DFT results

crystal & system & theory & largest Cl-Ta-Cl angle [degrees] \\
\hline
gaseous Ta(CH2Ph)Cl4⁺ & doublet, cation of: (benzyl)tetrachlorotantalum & ωB97X-D3(BJ) & 145 \\
gaseous TaCl4Br⁺ & doublet, cation of: bromotetrachlorotantalum & ωB97X-D3(BJ) & 123 \\